Simulation summary

Within r2SCAN meta-GGA, a (001) slab of Li2Mg6Al (C2/m) is found to have a γ_surf of 0.72 J m-2. Within r2SCAN meta-GGA, LuPdGa (Pnma) is found to have a crystallographic density D_x of 10.40 g/cc, a ΔE vs. competing phases of -54 meV/atom, an E_coh per atom of 4.66 eV/atom and a N(E_F) of 0.50 per eV per atom. L21 Pd2ZrIn (spin-restricted) was studied in r2SCAN meta-GGA, where its shear modulus G equals 35.6 GPa and its E-modulus equals 99.2 GPa. ErBi2O4I (P4/mmm) was studied in r2SCAN meta-GGA, where its heat of formation equals -2.12 eV/atom. Lu16Bi15IrO48 (R3) was studied in HSE06 hybrid DFT, where its calculated bandgap energy equals 3.30 eV. The (110) surface of Tl2Ag2GeTe4 (Fmm2) was studied in r2SCAN+rVV10, where its γ_surf equals 0.31 J m-2. Within RPBE, a (001) slab of Mn3FeCo4 (P4/mmm) (remark: on the Mn side of (001), next to Co and Mn) is found to have a RPBE activation energy for N2* dissociation of 0.87 eV, a RPBE energy barrier for dissociative chemisorption of N2(g) of 0.67 eV, a RPBE dissociative adsorption energy of N2 (adjacent fragments) of -2.14 eV and a RPBE energy of the N2 dissociation transition state relative to the gas-phase molecule and clean surface of 0.673 eV. Within r2SCAN+U, at 300 K with vibrations, molybdenum(III) oxide (R-3c) is found to have a r2SCAN+U volume at 300 K including vibrational effects of 12.12 Å3/atom. An isolated In solute atom in MnCoGe4 (I4/m) was studied in r2SCAN meta-GGA, where its enthalpy of solution of In equals 0.07 eV, its In dissolution enthalpy under solute-saturated conditions equals 0.07 eV and its change in supercell volume due to one In atom equals 7.1 Å^3. pyrochlore Y2V2O7 was studied in r2SCAN meta-GGA, where its heat of formation equals -3.26 eV/atom. Within r2SCAN meta-GGA, H(i) in ZrCu2Al5 (I4/mmm) is found to have a H binding energy (one added atom) of -0.98 eV, a lattice volume expansion due to a single hydrogen interstitial of 3.7 Å^3 and a change in total magnetization of the cell upon insertion of one H atom of 0.00 μB. Within r2SCAN meta-GGA, HgRh2S4 (Fd-3m) is found to have a shear modulus G of 38 GPa and an E-modulus of 102 GPa. Ni(i) in bismuth(III) sulfide (Pnma) was studied in the study of a defect in HSE06 (with r2SCAN+rVV10's lattice and size correction), where its donor ionisation energy E_C − E_D calculated with HSE06 equals 0.06 eV and its min(E_T − E_V, E_C − E_T) for the deepest defect level in HSE06 equals 0.81 eV. Within r2SCAN meta-GGA, a (001) slab of Tl2Zr3Se6 (C2/m) is found to have a γ_surf of 0.14 J m-2. Ca2ZnP2 (Cmc21) was studied in the study of doping limits (r2SCAN+rVV10, against HSE06's band edges), where its E_pin(p-type) − E_VBM equals -0.10 eV and its n-type doping limit (E_CBM − E_F) equals 0.091 eV. Within r2SCAN+rVV10, La3MnN5 (I4/mcm) is found to have a crystallographic density D_x of 6.88 g/cc, a ΔE vs. competing phases of -9 meV/atom, an E_coh per atom of 5.77 eV/atom and a N(E_F) of 0.35 per eV per atom. Cu9Al27As17NSe18 (Pmm2) was studied in r2SCANh, where its calculated bandgap energy equals 1.65 eV. Ta3Ir4Al (P4/mmm) was studied in r2SCAN meta-GGA, where its B_0 equals 286 GPa. Within r2SCAN meta-GGA, a (113) slab of Ta2Pd9Ag (P4/mmm) is found to have a γ_surf of 1.73 J m-2. Within r2SCAN meta-GGA, A-site-ordered spinel CuInCr4S8 (remark: with most of the surface rearranged) is found to have an elongation of the Wulff shape of 1, a flatness of the Wulff construction of 1, a fraction of the Wulff shape covered by the predominant {hkl} family of 83 %, an area-weighted mean surface energy from the Wulff construction of 0.623 J m-2 and a 5 nm particle formation energy of -0.877 eV/atom. Within r2SCAN meta-GGA, Ti5Nb5Ge6 (Amm2) is found to have a magnetic moment of 0.00 μ_B/atom. Within r2SCAN+rVV10, a (21-31) slab of LuPt2Cu3 (P6/mmm) is found to have a workfunction of 4.46 eV. Within r2SCAN meta-GGA, LaGaGe (P3m1) is found to have a B_0 of 70 GPa. Lu3Y (P63/mmc) was studied in r2SCAN meta-GGA, where its heat of formation equals 0.01 eV/atom. K2S3 (Cmc21) was studied in r2SCAN+rVV10, where its magnetic moment equals 0.00 μ_B/atom. Within r2SCAN meta-GGA, Sr2NiGe3 (Fmmm) is found to have a shear modulus G of 42 GPa and an E-modulus of 102 GPa. A (010) slab of Sc2GeP (Cmcm) (sites: 1) was studied in RPA, on RPBE's structures, where its E_ads(O) from the RPA equals -1.61 eV, its E_ads(S) from the RPA equals -1.93 eV and its E_ads(O) − E_ads(S) (RPA) equals 0.32 eV. CuMg2IrO6 (P1) was studied in r2SCAN meta-GGA, where its B_0 equals 153 GPa. Within the study of doping limits (r2SCAN+rVV10, against HSE06's band edges), orthorhombic zinc germanium nitride (Pna21) is found to have an n-type doping limit (E_CBM − E_F) of 0.00 eV, an E_pin(p-type) − E_VBM of 1.25 eV and a larger of the n-type and p-type doping limits of 1.25 eV. Within r2SCAN meta-GGA, a (201) slab of Y4N3 (C2/m) is found to have a γ_surf of 1.30 J m-2. LuBi2O4Br (P4/mmm) was studied in r2SCAN+rVV10, where its crystallographic density D_x equals 9.07 g/cc, its ΔE vs. competing phases equals -62 meV/atom and its E_coh per atom equals 4.99 eV/atom. AgB26N27 (Cm) was studied in r2SCAN+rVV10, where its magnetic moment equals 0.00 μ_B/atom.